{"compound": "a shorted capacitor of polar (Pca21) Hf0.5Zr0.5O2 (001) between Mo(110) electrodes", "system": "8 cation planes thick, ordered alloy, at +1% biaxial strain, bcc Mo strained to fit the film, abrupt single-domain model, polarization counted from cubic fluorite, planes counted from the interface that the polarization points away from", "method": "r²SCAN+rVV10", "remark": "not checked against measurements", "average Bader charge of the cations in cation plane 1 [e]": 2.44, "average Bader charge of the cations in cation plane 2 [e]": 2.67, "average Bader charge of the cations in cation plane 3 [e]": 2.67, "average Bader charge of the cations in cation plane 4 [e]": 2.67, "average Bader charge of the cations in cation plane 5 [e]": 2.67, "average Bader charge of the cations in cation plane 6 [e]": 2.67}
{"compound": "orthorhombic (Pca2_1) Hf0.5Zr0.5O2(001) ferroelectric capacitor with Ru(0001) electrodes at zero bias", "system": "8 cation planes thick, ordered alloy, hcp Ru strained to fit the film, abrupt single-domain model, polarization counted from cubic fluorite, polarized from bottom to top, with one O vacancy in the outermost layer at the bottom interface, one per 79 Å², neutral cell, planes counted from the interface that the polarization points away from", "method": "r²SCAN+rVV10", "remark": "not checked against measurements; the electrode is strained by up to 5.9%", "average Bader charge of the cations in cation plane 1 [e]": 2.54, "average Bader charge of the cations in cation plane 2 [e]": 2.67, "average Bader charge of the cations in cation plane 3 [e]": 2.67, "average Bader charge of the cations in cation plane 4 [e]": 2.67, "average Bader charge of the cations in cation plane 5 [e]": 2.67, "average Bader charge of the cations in cation plane 6 [e]": 2.67}